Ba4SeTe3 (Pmmm) | r2SCAN | formation energy: -2.17 eV/atom
monoclinic TaWCu2 (Pm) | PET-OMat-S (machine-learned potential) | formation energy: 0.17 eV/atom
monoclinic CsK2Ac3Te6 (C2/m) | PET-MAD-S 1.6 (machine-learned potential) | formation energy: -1.74 eV/atom
tetragonal Cu5ZnSe (P4/mmm) | HSE06 | formation energy: -0.06 eV/atom
rhombohedral BaPdZn2 (R-3m) | OFR2 | formation energy: -0.43 eV/atom
cubic Lu2Zr2S7 (Fd-3m) | LDA | formation energy: -1.66 eV/atom
monoclinic ordered CuGaSe1.5Te0.5 (C2) | PET-MAD-S 1.6+D3(BJ) (machine-learned potential) | formation energy: -0.49 eV/atom
rhombohedral vanadium diboride (VB2) (R-3m) | LDA | formation energy: -0.34 eV/atom; vs experiment: VB2 (P6/mmm): formation enthalpy -203.67 kJ/mol (298 K)
LiY2AuO2Te2 (P-4m2) | PBEsol | formation energy: -2.04 eV/atom
tetragonal MoNiCu2 (P4mm) | LDA | formation energy: 0.04 eV/atom
triclinic ordered RbInSi0.5Ge1.5O6 (P1) | r2SCAN | formation energy: -2.05 eV/atom
monoclinic LuAlCl6 (C2) | vdW-DF-cx | formation energy: -2.04 eV/atom
monoclinic VPtGe (P2_1/m) | PET-OMat-S (machine-learned potential) | formation energy: -0.41 eV/atom
ZnHgO2 (C2/c) | AM05 | formation energy: -0.86 eV/atom
tetragonal ordered Cs1.5Rb0.5Te (P-4m2) | LDA | formation energy: -1.05 eV/atom
monoclinic Ti4Ga3Si5 (Cm) | PET-OMat-S (machine-learned potential) | formation energy: -0.48 eV/atom
Sr2ZnGa3 (Pmm2) | SCAN (remark: doubtful: it includes the strain energy of another functional's geometry) | formation energy: -0.51 eV/atom
orthorhombic Ca2CuSi (Amm2) | PET-OMAD-S (machine-learned potential) | formation energy: -0.34 eV/atom
orthorhombic Ta2Ru3Al (Cmmm) | r2SCAN+SOC | formation energy: -0.62 eV/atom
rhombohedral Ba3GeS4O (R3m) | HSE06 | formation energy: -1.88 eV/atom
rhombohedral ordered W1.5Mo1.5Sn0.5Ge0.5 (R3) | optB88-vdW (remark: doubtful: it includes the strain energy of another functional's geometry) | formation energy: 0.28 eV/atom
monoclinic ordered Cs0.5Rb0.5ZnI3 (Cm) | WC (remark: doubtful: it includes the strain energy of another functional's geometry) | formation energy: -1.14 eV/atom
orthorhombic LaYRhPd (Amm2) | r2SCAN | formation energy: -0.85 eV/atom
cubic ordered FrCl0.25Br0.75 (Pm-3m) | optB88-vdW | formation energy: -2.02 eV/atom